{"compound": "gas-phase electron-impact dissociative ionization CoI₂ + e⁻ → I⁺ + CoI + 2e⁻", "method": "r2SCAN-D4//ωB97X-D3(BJ)", "remark": "not checked against measurements; includes a large, rough spin-orbit shift", "0 K thermochemical threshold energy [eV]": 13.49}
{"compound": "α-PbO₂-type TiO₂ with 4 Ga and 4 Sb both substituting for Ti per 8 formula units", "system": "lowest arrangement found, stress-free, space group P2/c", "method": "r2SCAN+rVV10", "remark": "not checked against measurements; the α-PbO2-type cell's phonons weren't tested", "smallest lattice constant [angstrom]": 4.537, "second-longest unit-cell edge [angstrom]": 5.021, "largest lattice constant [angstrom]": 5.551, "V_f.u. [Å³]": 31.61, "max. displacement from ideal site [angstrom]": 0.09}
{"compound": "Al(C₂H₅)₃I on Al/Sc-terminated Al₃Sc(111)", "method": "rev-vdW-DF2", "shortest C–Sc bond length between adsorbate and surface [angstrom]": 2.73, "shortest I–Sc bond length between adsorbate and surface [angstrom]": 2.97, "shortest I–Al bond length between adsorbate and surface [angstrom]": 3.09, "largest Al-C bond length inside the adsorbate [angstrom]": 2.02, "length of the C–C bond in the adsorbed state [angstrom]": 1.54, "Al–I bond length in the adsorbate [angstrom]": 3.04}
{"compound": "gas-phase reaction Sb(nPr)Cl2 → SbCl2 + nPr", "method": "ωB97M-V//PBE0-D3(BJ)", "bond dissociation enthalpy, ΔH_298 [kJ mol⁻¹]": 235.9, "ΔG_rxn at 298 K and 1 bar [kJ mol⁻¹]": 180, "ΔG_rxn at 500 K and 1 bar [kJ mol⁻¹]": 141, "ΔG_rxn at 700 K and 1 bar [kJ mol⁻¹]": 102}
{"compound": "Mo_ad on bcc-Mo(110)", "system": "ideal cut", "method": "RPBE", "remark": "not checked against measurements", "energy of formation, E_f, measured from the bulk [eV]": 1.04}
{"compound": "AlN", "space_group": "P6₃mc, #186", "system": "ordered substitutional alloy with Ga occupying 1/6 of the Al sites, wurtzite structure, neutral Al5GaN6 cell of symmetry P31m", "method": "RPBE", "mean a-axis lattice parameter in terms of the host cell [angstrom]": 3.160, "average lattice parameter c referred to the host unit cell [angstrom]": 5.091}
{"compound": "non-crystalline InGaZnO₄", "system": "O atom (bonded to 1 In, 1 Ga and 2 Zn; 3.55 Å from the defect) at interstitial H (charge -1; as a hydroxyl; nearest metals Ga at 2.5 Å, Ga at 2.5 Å, Ga at 2.8 Å, Ga at 2.9 Å and In at 3.0 Å)", "method": "LAK on r2SCAN geometries", "remark": "such values missed their lab check; a learned potential made the glass; metals trap two of the electrons, and in HSE06 such forms are almost never as stable as charge +1; includes a lasting rearrangement of the glass", "¹⁷O quadrupolar coupling constant C_Q [MHz]": -2.36}
{"compound": "amorphous Al2O3 with 7.2 OH per nm²", "system": "reaction O-H* + AlMe3 → O-AlMe2* + CH4 (AlMe3 = trimethylaluminium), 1.11 nm² cell, gas at 10 Pa", "method": "transition-state theory on optB88-vdW//r2SCAN+rVV10", "remark": "r2SCAN+rVV10 missed its lab check on sticking probabilities; a lower path may exist; includes a surface proton's move; one patch of a glass that a learned potential made; the slab has a lower form", "log10 of the net rate per site in s⁻¹ at 150 °C, ignoring competing reactions": 4.5, "log10 of the net rate per site in s⁻¹ at 250 °C, ignoring competing reactions": 4.4, "log10 of the net rate per site in s⁻¹ at 350 °C, ignoring competing reactions": 4.4, "log10 of the net rate per site in s⁻¹ at 450 °C, ignoring competing reactions": 4.4}
{"compound": "amorphous SiO2 with 4.1 OH per nm²", "system": "H2 adsorbed on a full inhibitor layer of hexamethyldisilazane (bound by SiMe3(NHSiMe3) + H* → SiC3H9* + SiC3H11N; 2.8 per nm²), 1.45 nm² cell", "method": "optB88-vdW//r2SCAN+rVV10", "remark": "r2SCAN+rVV10 missed its lab check on layers' densities and losses; one patch of a glass that a learned potential made; the slab has a lower form", "molecular adsorption energy (negative if bound) [eV]": -0.05}
{"compound": "the reaction CH3CH(CH3)C(CH3)CH3* → CH3C(CH3)C(CH3)CH3* + H* on Ru(10-15)", "method": "r2SCAN+rVV10//rev-vdW-DF2", "remark": "not checked against measurements", "reaction energy for separately adsorbed reactants and products [eV]": -0.79}
{"compound": "an isolated pair of neutral Li and Ni atoms", "system": "lowest electronic state found, relative to the separate atoms", "method": "scalar-relativistic LDA", "remark": "not checked against measurements", "two-body interaction energy at 1.3 Å separation [eV]": 1.205, "two-body interaction energy at 1.4 Å separation [eV]": 0.296, "two-body interaction energy at 1.5 Å separation [eV]": -0.359, "two-body interaction energy at 1.6 Å separation [eV]": -1.091, "two-body interaction energy at 1.8 Å separation [eV]": -1.966}
{"compound": "amorphous Si3N4 with 4.3 NH2 and 4.3 NH per nm²", "system": "reaction FC6H4NH2 → C6H5FN* + H* (by N-H scission, opening one of the surface's Si-N bonds), 1.16 nm² cell, gas at 10 Pa", "method": "transition-state theory on optB88-vdW//r2SCAN+rVV10", "remark": "r2SCAN+rVV10 missed its lab check on sticking probabilities; a lower path may exist; its edge-sharing tetrahedra may be unusually reactive; one patch of a glass that a learned potential made; the slab has a lower form", "lg(k_rev/s⁻¹), T = 250 °C": 0.1}